Computed values

Co24Pt5 (I-43m), interstitial C by r2SCAN -> binding energy of one added C atom -1.15 eV, volume that one added C atom takes up 4.2 Å³, change of the cell's net moment with one C atom added -1.21 μB
orthorhombic In2Mo3O12, C at an interstitial site (C(i)) by r2SCAN -> binding energy of one added C atom -3.42 eV, volume that one added C atom takes up -29.9 Å³, change of the cell's net moment with one C atom added 2 μB
LaMgGeSi (I4_1/amd), C at an interstitial site (C(i)) by r2SCAN -> binding energy of one added C atom -1.58 eV, volume that one added C atom takes up 10.7 Å³, change of the cell's net moment with one C atom added 0.00 μB
orthorhombic Co2Si, C at an interstitial site (C(i)) by r2SCAN -> binding energy of one added C atom -1.79 eV, volume that one added C atom takes up 8.1 Å³, change of the cell's net moment with one C atom added -1.39 μB
Y8Si11 (Imm2), C at an interstitial site (C(i)) by r2SCAN -> binding energy of one added C atom -1.38 eV, volume that one added C atom takes up 8.5 Å³, change of the cell's net moment with one C atom added 0.00 μB
Cu7Ag (Fm-3m), C at an interstitial site (C(i)) by r2SCAN (remark: sensitive to the k-mesh) -> binding energy of one added C atom -2.26 eV
Cu3AsTe4 (I-42m), C at an interstitial site (C(i)) by r2SCAN+rVV10 (remark: with the framework broken) -> binding energy of one added C atom -3.40 eV
β-Ta3Ge, C at an interstitial site (C(i)) by r2SCAN -> binding energy of one added C atom 0.04 eV, volume that one added C atom takes up 5.2 Å³, change of the cell's net moment with one C atom added 0.00 μB
GdYO2 (P6_3/mmc), C at an interstitial site (C(i)) by r2SCAN -> binding energy of one added C atom -0.90 eV, volume that one added C atom takes up 1.8 Å³, change of the cell's net moment with one C atom added 0.98 μB
D03 Ta3W (Fm-3m), interstitial C by r2SCAN -> binding energy of one added C atom 0.72 eV, volume that one added C atom takes up 8.0 Å³, change of the cell's net moment with one C atom added 0.00 μB
Sc4SiS3 (I4/mmm), C at an interstitial site (C(i)) by r2SCAN -> binding energy of one added C atom -2.27 eV, volume that one added C atom takes up 13.4 Å³, change of the cell's net moment with one C atom added 0.00 μB
Ru7B3 (P6_3mc), C at an interstitial site (C(i)) by r2SCAN -> binding energy of one added C atom -2.12 eV, volume that one added C atom takes up 7.0 Å³, change of the cell's net moment with one C atom added 0.00 μB